Computed values

- scheelite-type strontium molybdate (space group I41/a, no. 88), Sr-site vanadium, 1 in 8: DFT-HSE06 a 5.407 Å, lattice parameter c 11.93 Å, average distance from the dopant site to its 8 nearest neighbors 2.566 Å, ΔV_atom/V_atom -1.607 %
- Ti3Sb (space group I4/mmm, no. 139), Sb-site Pb, 1 in 9: DFT-PBEsol electronic density of states near the Fermi level (within about 0.4 eV) 1.284 states/eV per atom, spin polarization near the Fermi level 1.93 %, total spin moment m_s of the cell 3.689 Bohr magnetons, maximum spin magnetic moment on a single atom 0.317 Bohr magnetons
- WMoS3Se (space group P-6m2, no. 187), W-site vanadium (site 2 of 2), 1 in 6: PBEsol0 calculated largest energy gap near the Fermi level 0.477 eV, calculated electronic gap between occupied and empty levels 0.000 eV
- Rb2MgFeH6 (space group P-3m1): DFT-HSE06 calculated lowest direct bandgap 3.719 eV